DFT results

Crystal, Space group, Method, Result, experiment
orthorhombic Sr2Cu3O5, "Cmmm, #65", rev-vdW-DF2, ρ_calc 5.58 g/cm³; energy above the convex hull of competing phases 13 meV/atom; total density of states (TDOS) at E_F 0.38 per eV per atom, -
defect chalcopyrite CdIn2Te4, -, DFT-r2SCAN, ρ_calc 5.56 g/cm³; energy above the convex hull of competing phases -18 meV/atom; cohesive energy 2.65 eV atom⁻¹, density 5.9 g/cm³ (defect chalcopyrite)
tetragonal Li2RuSi, "I4/mmm, #139", DFT-PBEsol, ρ_calc 4.52 g/cm³; total density of states (TDOS) at E_F 0.30 per eV per atom, -
orthorhombic Cs2NaAlSb2, "Ibam, #72", r2SCAN+rVV10, ρ_calc 4.25 g/cm³; cohesive energy 2.65 eV atom⁻¹, -